First-principles data

At the constrained RPA (on r2SCAN's bands without spin) level, Ba2VO4 (space group I4/mmm, tetragonal) shows a Hund's coupling J in the frontier d bands by constrained RPA of 0.40 eV, a ratio of the cost of moving an electron between two ions to its orbitals' spread by hopping of 1.88, a ratio U/W of the frontier d bands by constrained RPA of 1.67 and a repulsion U in the frontier d bands by constrained RPA of 3.5 eV.
According to constrained RPA (on r2SCAN's bands without spin), vanadium dioxide (VO2) (space group P21/c, monoclinic) has a Hund's coupling J in the frontier d bands by constrained RPA of 0.42 eV, a ratio of the cost of moving an electron between two ions to its orbitals' spread by hopping of 1.74, a ratio U/W of the frontier d bands by constrained RPA of 1.33 and a repulsion U in the frontier d bands by constrained RPA of 3.4 eV.
At the constrained RPA (on r2SCAN's bands without spin) level, LiTiO2 (space group Fd-3m) shows a Hund's coupling J in the frontier d bands by constrained RPA of 0.44 eV, a ratio of the cost of moving an electron between two ions to its orbitals' spread by hopping of 1.32, a ratio U/W of the frontier d bands by constrained RPA of 1.68 and a repulsion U in the frontier d bands by constrained RPA of 4.8 eV.